Computed values

SiH3Cl adsorbed on Co/Si-terminated CoSi(100) precovered with 4.3 PF3 per nm², 1.17 nm² cell by r²SCAN+rVV10//rev-vdW-DF2 (remark: the slab's lower magnetic state isn't used; a rough estimate, and no saddle; the path's top lies elsewhere) -> E_barrier for adlayer penetration, from the gas phase 0.01 eV
adsorbed AlH(CH3)2 on the Al-terminated γ-phase TiAl(110) slab with a preadsorbed Br coverage of 7.3 nm⁻², periodic surface cell of 1.37 square nanometres by optB88-vdW//rev-vdW-DF2 (remark: the layer has a lower arrangement that the search missed; may include a further rebuilding of the surface; a rough estimate, and no saddle) -> E_barrier for adlayer penetration, from the gas phase 0.14 eV
N2O adsorbed on Ru(0001) precovered with 3.1 Me-amd per nm², 1.59 nm² cell, Me-amd: N,N'-dimethylacetamidinate by optB88-vdW//rev-vdW-DF2 (remark: a rough estimate, and no saddle) -> E_barrier for adlayer penetration, from the gas phase 0.26 eV
AlH(CH3)2 adsorbed on Al/Ni-terminated NiAl(110) precovered with 3.0 Me-amd per nm², 1.64 nm² cell, Me-amd: N,N'-dimethylacetamidinate by rev-vdW-DF2 (remark: a rough estimate, and no saddle) -> E_barrier for adlayer penetration, from the gas phase 0.16 eV